Simulation summary

Crystal	Symmetry	Case	Theory	Remark	B0 [GPa]	measured
CdHgZn4Se6	P3m1	-	PBEsol	-	59	-
Ta₃Au₅ intermetallic	P4/mmm	-	SevenNet-0 (machine-learned potential)	-	198	-
In₅BN₅As	Cm	-	SevenNet-0 (machine-learned potential)	-	82	-
Ti2CoNi2Si4	P-3m1	-	MACE-MPA-0 (machine-learned potential)	-	152	-
Li₂Rb₂SeTe	P4mm	-	SevenNet-0 (machine-learned potential)	-	16	-
NbV₂Sb (niobium vanadium antimonide)	Ama2	-	PBEsol	-	186	-
Al₂Cu₂NiPtTi₂	P4̄m2	-	SevenNet-l3i5 (machine-learned potential)	-	154	-
cadmium titanium oxide	Pnma	-	MACE-MPA-0+D3(BJ) (machine-learned potential)	-	196	bulk modulus 212 GPa (perovskite, adiabatic aggregate value)
Co₂LiSi (cobalt lithium silicide)	Fm3̄m	-	PBEsol	-	190	-
TiCo₆Al₅ intermetallic	Cmmm	-	PBEsol	-	196	-
RhAlCu₂ intermetallic	Pmm2	-	PBEsol	-	174	-
V2CoNiSi2	P-4m2	-	MACE-MPA-0 (machine-learned potential)	-	185	-
In₂NiIr₂Ti₃Mg	Amm2	-	r²SCAN	-	150	-
RhRu5	Cmmm	-	PET-OMat-S (machine-learned potential)	-	286	-
InGaPSb	P3m1	-	SevenNet-0 (machine-learned potential)	-	46	-
LiIn7	Fm-3m	-	SevenNet-l3i5 (machine-learned potential)	-	32	-
Y₂GeC	P6₃/mmc	-	SevenNet-l3i5 (machine-learned potential)	-	81	-
Sr₂HgGe (strontium mercury germanide)	P4/mmm	P4/mmm configuration, 67% heteroatomic pairs	PET-OMAD-S (machine-learned potential)	-	35	-
CrNi₆Pb intermetallic	P4/mmm	-	MACE-MPA-0 (machine-learned potential)	-	162	-
InAg₂Sn₄ intermetallic	C2/m	lattice parameters set to PdAg₂Sn₄ values	PBEsol	-	107	-
Ca₈Te₃SeF₈	C2/m	-	SevenNet-0 (machine-learned potential)	-	46	-
Cu₃Ag₆In₂ intermetallic	C2/m	-	PBEsol	-	116	-
RuAl₅ intermetallic	P3̄m1	-	r²SCAN	-	113	-
HfZr₃CN₃	P4/mmm	-	HSE06	-	270	-
thallous selenide	P3̄m1	-	r²SCAN	-	17	-
Al₂Pt₃Cu₂ intermetallic	R3m	-	EAM (force field)	doubtful: it relaxed to a cell whose proportions differ from the given one's by over 8%	154	-
Co₄Ta₃Ge₂Si₂	Immm	lattice parameters set to Zr₃Co₄Ge₂Si₂ values	PBEsol	-	160	-
MoRuGe (molybdenum ruthenium germanide)	P6̄m2	-	PBEsol	-	255	-
Sc₂CuAl₃ intermetallic	P3m1	lattice parameters set to Sc₂CuGa₃ values	PBEsol	-	104	-
YPtNi3Pd	Imma	-	SevenNet-0 (machine-learned potential)	-	156	-
BiInS3	R3m	-	PET-OMat-S+D3(BJ) (machine-learned potential)	-	40	-
PdAg intermetallic	P2₁/m	-	EAM (force field)	-	140	-